Simulation summary

* Ga-doped Ge (Fd-3m, 6.8×10²⁰ cm⁻³, 1.56 at.% substitutional Ga), periodic array of neutral dopants, at the undoped r2SCAN lattice, no spin-orbit coupling, conduction band edge taken at L: LAK on r2SCAN geometries (remark: the same calculation in HSE06 missed its lab check) computed ΔEg on doping (host-like band edges) -0.034 eV
* 2H-WS2:V (P63/mmc, [V] = 7.7×10²⁰ cm⁻³, 4.17% of W sites), bulk layered crystal, periodic array of neutral dopants, at the undoped r2SCAN+rVV10 lattice, no spin-orbit coupling: TASK on r2SCAN+rVV10 geometries (remark: the same calculation in HSE06 missed its lab check) computed ΔEg on doping (host-like band edges) -0.072 eV
* Ge (Fd-3m) with C on 3.12% of the Ge sites (1.4×10²¹ cm⁻³), periodic array of neutral dopants, at the undoped r2SCAN lattice, no spin-orbit coupling, conduction band edge taken at L: r2SCAN (remark: the same calculation in HSE06 missed its lab check; other states lie between the host-like edges; the band edge that is followed isn't the host's outermost in this method; the doped cell is a semimetal) computed ΔEg on doping (host-like band edges) -0.120 eV
* 3C-SiC (F-43m) containing 1.8×10²¹ cm⁻³ of substitutional B_Si (3.7% of the Si sublattice), periodic array of neutral dopants, at the undoped r2SCAN lattice, no spin-orbit coupling: HSE06 on r2SCAN geometries (remark: this method missed its lab check) computed ΔEg on doping (host-like band edges) -0.092 eV
* 4H-SiC (space group P6₃mc) in which B replaces 2.78% of the Si atoms (1.3×10²¹ cm⁻³), periodic array of neutral dopants, site beside 4 C (hexagonal), at the undoped r2SCAN lattice, site symmetry 3m, no spin-orbit coupling: HSE06 on r2SCAN geometries (remark: this method missed its lab check; another form is close in energy, and other methods may prefer it) computed ΔEg on doping (host-like band edges) -0.122 eV
* In2O3 (space group Ia-3) with 6.25% of the In atoms replaced by Al (1.9×10²¹ cm⁻³), periodic array of neutral dopants, site beside 6 O, at the undoped r2SCAN lattice, site symmetry -3, no spin-orbit coupling: HSE06 on r2SCAN geometries (remark: this method missed its lab check; another form is close in energy, and other methods may prefer it) computed ΔEg on doping (host-like band edges) 0.003 eV
* As-substituted Ge (Fd-3m, dopant site fraction 3.12%, dopant density 1.4×10²¹ cm⁻³), periodic array of neutral dopants, at the undoped r2SCAN lattice, no spin-orbit coupling, conduction band edge taken at L: TASK on r2SCAN geometries (remark: the same calculation in HSE06 missed its lab check; the band edge that is followed isn't the host's outermost in this method) computed ΔEg on doping (host-like band edges) -0.035 eV
* GaN (hexagonal, P63mc) with 6.25% Sn occupancy on the Ga site (2.7×10²¹ cm⁻³), periodic array of neutral dopants, at the undoped r2SCAN lattice, no spin-orbit coupling: LAK on r2SCAN geometries (remark: the same calculation in HSE06 missed its lab check) computed ΔEg on doping (host-like band edges) -0.267 eV